Simulation summary

rutile SnO2 [P42/mnm], Ga on Sn's site, charge -1, no free-carrier scattering, averaged over directions by r2SCAN + T-matrix and Boltzmann transport (remark: this method missed its lab check on dopants that give free carriers; the defect's scattering is probably a little low) => lattice thermal conductivity at room temperature for a defect concentration of 1 × 10¹⁷ cm⁻³ 47.1 W/(m K), lattice component of the thermal conductivity at room temperature with 1 × 10¹⁸ defects per cm³ 47.1 W/(m K), lattice thermal conductivity at room temperature for a defect concentration of 1 × 10¹⁹ cm⁻³ 46.7 W/(m K), κ$_L$ at room temperature with 1 × 10²⁰ defects/cm³ 43.3 W/(m K), phonon thermal conductivity at room temperature and a defect density of 1 × 10²¹ cm⁻³ 28.7 W/(m K)
diamond cubic silicon [Fd$\bar{3}$m, #227], $\mathrm{Te_{Si}}$ center, charge +1, 1 unpaired electron, no free-carrier scattering, 1e20 defects/cm³ by PBEsol (partly with r2SCAN force constants) + T-matrix and Boltzmann transport (remark: the same calculation in r2SCAN missed its lab check on dopants that give free carriers; leaves out scattering by the defect's spin or reorientation; from a small supercell, whose images affect the defect strongly; sensitive to a small gap between the defect's levels) => phonon thermal conductivity at room temperature with mean free paths limited to 20 nm by boundary scattering 11.5 W/(m K), phonon thermal conductivity at room temperature with mean free paths limited to 100 nm by boundary scattering 20.1 W/(m K), phonon thermal conductivity at room temperature with mean free paths limited to 1000 nm by boundary scattering 28.6 W/(m K)
BN [F-43m], Hf on B's site, charge +1, no free-carrier scattering, 1e20 defects/cm³ by r2SCAN + T-matrix and Boltzmann transport (remark: this method missed its lab check on dopants that give free carriers; the defect's scattering is probably a little low) => κ$_{lat}$ at room temperature with the defect modeled as a pure force-constant perturbation 310 W/(m K)
α-alumina [R$\bar{3}$c, #167], $\mathrm{Ni_{Al}}$ center, charge -1, 2 unpaired electrons, no free-carrier scattering, 1e20 defects/cm³, averaged over directions by r2SCAN + T-matrix and Boltzmann transport (remark: this method missed its lab check on dopants that give free carriers; leaves out scattering by the defect's spin or reorientation) => lattice thermal conductivity at room temperature with defect scattering from the mass difference only 36.0 W/(m K)
4H-SiC [P63mc], O on C's site, 4H polytype, hexagonal (h) C site, charge +2, no free-carrier scattering, 1e20 defects/cm³, averaged over directions by r2SCAN + T-matrix and Boltzmann transport (remark: this method missed its lab check on dopants that give free carriers; the defect's scattering is probably a little low) => κ$_{lat}$ at room temperature with the defect modeled as a pure force-constant perturbation 234 W/(m K)
MgO [Fm-3m], As on O's site, neutral, 1 unpaired electron by HSE06 (partly with r2SCAN force constants) + T-matrix and Boltzmann transport (remark: the same calculation in r2SCAN missed its lab check; leaves out scattering by the defect's spin or reorientation) => lattice thermal conductivity at room temperature for a defect concentration of 1 × 10¹⁷ cm⁻³ 54.8 W/(m K), lattice component of the thermal conductivity at room temperature with 1 × 10¹⁸ defects per cm³ 54.2 W/(m K), lattice thermal conductivity at room temperature for a defect concentration of 1 × 10¹⁹ cm⁻³ 49.9 W/(m K), κ$_L$ at room temperature with 1 × 10²⁰ defects/cm³ 33.2 W/(m K), phonon thermal conductivity at room temperature and a defect density of 1 × 10²¹ cm⁻³ 12.6 W/(m K)
zinc-blende gallium phosphide, $\mathrm{Ge_{P}}$ center, charge -1, no free-carrier scattering, 1e20 defects/cm³ by r2SCAN + T-matrix and Boltzmann transport (remark: this method missed its lab check on dopants that give free carriers; the defect's scattering is probably a little low) => κ$_{lat}$ at room temperature with the defect modeled as a pure force-constant perturbation 88.3 W/(m K)
wurtzite AlN [P63mc], Li on Al's site, neutral, 2 unpaired electrons, averaged over directions by PBEsol (partly with r2SCAN force constants) + T-matrix and Boltzmann transport (remark: the same calculation in r2SCAN missed its lab check; leaves out scattering by the defect's spin or reorientation; the change in the bonds probably reaches beyond the atoms calculated; rough, as its electronic state depends on the k-points; sensitive to a small gap between the defect's levels) => lattice thermal conductivity at room temperature for a defect concentration of 1 × 10¹⁷ cm⁻³ 312 W/(m K), lattice component of the thermal conductivity at room temperature with 1 × 10¹⁸ defects per cm³ 305 W/(m K), lattice thermal conductivity at room temperature for a defect concentration of 1 × 10¹⁹ cm⁻³ 258 W/(m K), κ$_L$ at room temperature with 1 × 10²⁰ defects/cm³ 129 W/(m K), phonon thermal conductivity at room temperature and a defect density of 1 × 10²¹ cm⁻³ 38.9 W/(m K)
wurtzite gallium nitride, $\mathrm{Sb_{Ga}}$ center, neutral, 1e20 defects/cm³ by r2SCAN + T-matrix and Boltzmann transport (remark: this method missed its lab check) => κ$_L$ (⊥ c, 300 K) 89.4 W/(m K), κ$_L$ ∥ c at room temperature 83.1 W/(m K)
cubic carbon (C) [Fd$\bar{3}$m, #227], $\mathrm{Be_{C}}$ center, charge -2, no free-carrier scattering, 1e20 defects/cm³ by PBEsol (partly with r2SCAN force constants) + T-matrix and Boltzmann transport (remark: the same calculation in r2SCAN missed its lab check on dopants that give free carriers; from a small supercell, whose images affect the defect strongly) => lattice thermal conductivity at room temperature with defect scattering from the mass difference only 2160 W/(m K), κ$_{lat}$ at room temperature with the defect modeled as a pure force-constant perturbation 1260 W/(m K)
rhombohedral indium gallium zinc oxide (ZnInGaO$_4$) [R3m, #160], $\mathrm{Sn_{In}}$ center, ordered model, charge +1, no free-carrier scattering, 1e20 defects/cm³, averaged over directions by PBEsol (partly with r2SCAN force constants) + T-matrix and Boltzmann transport (remark: the same calculation in r2SCAN missed its lab check on dopants that give free carriers; the defect's scattering is probably a little low; the real, disordered material conducts heat much less well) => phonon thermal conductivity at room temperature with mean free paths limited to 20 nm by boundary scattering 5.34 W/(m K), phonon thermal conductivity at room temperature with mean free paths limited to 100 nm by boundary scattering 9.55 W/(m K), phonon thermal conductivity at room temperature with mean free paths limited to 1000 nm by boundary scattering 16.2 W/(m K)
monoclinic gallium oxide, $\mathrm{C_{O}}$ center, threefold (two tetrahedral Ga neighbors) O site, charge +4, C relaxed off the site, like an interstitial beside a vacancy, no free-carrier scattering, 1e20 defects/cm³, axes b < c < a by PBEsol (partly with r2SCAN force constants) + T-matrix and Boltzmann transport (remark: the same calculation in r2SCAN missed its lab check on dopants that give free carriers; the defect's scattering is probably a little low; rough, as an atom is too loosely held to be harmonic) => lattice thermal conductivity along the a axis at room temperature 6.04 W/(m K), b-axis lattice thermal conductivity κ$_{lat}$ at room temperature 9.84 W/(m K), κ$_{lat}$ normal to the ab plane at room temperature 8.64 W/(m K)
ZB gallium arsenide, $\mathrm{P_{As}}$ center, neutral, 1e20 defects/cm³ by PBEsol (partly with r2SCAN force constants) + T-matrix and Boltzmann transport (remark: the same calculation in r2SCAN missed its lab check) => lattice thermal conductivity at room temperature with defect scattering from the mass difference only 33.1 W/(m K), κ$_{lat}$ at room temperature with the defect modeled as a pure force-constant perturbation 35.3 W/(m K)
wurtzite InN [P63mc] by PBEsol (partly with r2SCAN force constants) + Boltzmann transport (3- and 4-phonon and isotope scattering) (remark: the host's gap nearly or wholly closes in this functional; only informally compared with measurements) => κ$_L$ (⊥ c, 300 K) 109 W/(m K), κ$_L$ ∥ c at room temperature 118 W/(m K); vs expt.: thermal conductivity 1 W/(cm K), or 100 W/(m K) (wurtzite, 300 K)
zinc-blende Ge$_{0.5}$Si$_{0.5}$, $\mathrm{Ca_{Ge}}$ center, ordered model, charge -2, Ca relaxed off the site, no free-carrier scattering, 1e20 defects/cm³ by r2SCAN + T-matrix and Boltzmann transport (remark: this method missed its lab check on dopants that give free carriers; the real, disordered material conducts heat much less well; rough, as an atom is too loosely held to be harmonic) => phonon thermal conductivity at room temperature with mean free paths limited to 20 nm by boundary scattering 6.11 W/(m K), phonon thermal conductivity at room temperature with mean free paths limited to 100 nm by boundary scattering 10.2 W/(m K), phonon thermal conductivity at room temperature with mean free paths limited to 1000 nm by boundary scattering 15.6 W/(m K)
rutile germanium dioxide, $\mathrm{P_{Ge}}$ center, charge +1, no free-carrier scattering, 1e20 defects/cm³ by PBEsol (partly with r2SCAN force constants) + T-matrix and Boltzmann transport (remark: the same calculation in r2SCAN missed its lab check on dopants that give free carriers; the defect's scattering is probably a little low) => κ$_L$ (⊥ c, 300 K) 33.0 W/(m K), κ$_L$ ∥ c at room temperature 53.2 W/(m K)
beta-silicon nitride, $\mathrm{Hf_{Si}}$ center, neutral, 1e20 defects/cm³ by PBEsol (partly with r2SCAN force constants) + T-matrix and Boltzmann transport (remark: the same calculation in r2SCAN missed its lab check; this method makes the pure crystal's conductivity far too high) => κ$_L$ (⊥ c, 300 K) 36.7 W/(m K), κ$_L$ ∥ c at room temperature 70.6 W/(m K)
zinc-blende indium phosphide [F$\bar{4}$3m, #216], $\mathrm{Au_{In}}$ center, neutral, 2 unpaired electrons by r2SCAN + T-matrix and Boltzmann transport (remark: this method missed its lab check; leaves out scattering by the defect's spin or reorientation; sensitive to a small gap between the defect's levels) => lattice thermal conductivity at room temperature for a defect concentration of 1 × 10¹⁷ cm⁻³ 63.2 W/(m K), lattice component of the thermal conductivity at room temperature with 1 × 10¹⁸ defects per cm³ 56.0 W/(m K), lattice thermal conductivity at room temperature for a defect concentration of 1 × 10¹⁹ cm⁻³ 34.0 W/(m K), κ$_L$ at room temperature with 1 × 10²⁰ defects/cm³ 12.8 W/(m K)
zinc-blende boron phosphide, $\mathrm{As_{i}}$ center, charge -1, no free-carrier scattering, 1e20 defects/cm³ by PBEsol (partly with r2SCAN force constants) + T-matrix and Boltzmann transport (remark: the same calculation in r2SCAN missed its lab check on dopants that give free carriers; from a small supercell, whose images affect the defect strongly) => κ$_L$ (300 K, massless defect, IFC perturbation only) 188 W/(m K)
wurtzite BeO [P63mc], In on Be's site, charge +1, no free-carrier scattering, 1e20 defects/cm³ by r2SCAN + T-matrix and Boltzmann transport (remark: this method missed its lab check on dopants that give free carriers; the defect's scattering is probably a little low) => κ$_L$ (⊥ c, 300 K) 142 W/(m K), κ$_L$ ∥ c at room temperature 150 W/(m K)
cubic BAs [F-43m], Sb on B's site, neutral, 1e20 defects/cm³ by HSE06 (partly with r2SCAN force constants) + T-matrix and Boltzmann transport (remark: the same calculation in r2SCAN missed its lab check; rough, as its electronic state depends on the k-points; rough, as an atom is too loosely held to be harmonic; the force constants are rough) => phonon thermal conductivity at room temperature with mean free paths limited to 20 nm by boundary scattering 17.4 W/(m K), phonon thermal conductivity at room temperature with mean free paths limited to 100 nm by boundary scattering 40.2 W/(m K), phonon thermal conductivity at room temperature with mean free paths limited to 1000 nm by boundary scattering 63.6 W/(m K)
cubic indium oxide, $\mathrm{As_{i}}$ center, charge +3, no free-carrier scattering, 1e20 defects/cm³ by PBEsol (partly with r2SCAN force constants) + T-matrix and Boltzmann transport (remark: the same calculation in r2SCAN missed its lab check on dopants that give free carriers; the defect's scattering is probably a little low; rough, as an atom is too loosely held to be harmonic) => κ$_L$ (300 K, massless defect, IFC perturbation only) 5.14 W/(m K)
zinc-blende ZnSe [F$\bar{4}$3m, #216], $\mathrm{Mg_{Zn}}$ center, neutral, 1e20 defects/cm³ by HSE06 (partly with r2SCAN force constants) + T-matrix and Boltzmann transport (remark: the same calculation in r2SCAN missed its lab check) => lattice thermal conductivity at room temperature with defect scattering from the mass difference only 16.2 W/(m K), κ$_{lat}$ at room temperature with the defect modeled as a pure force-constant perturbation 16.8 W/(m K)